DFT results

SiO$_2$ [#1], +2% biaxial strain in (001), no Poisson relaxation by PBEsol => strain energy 5.181 meV per atom, avg. in-plane stress (+ = tension) 2.739 GPa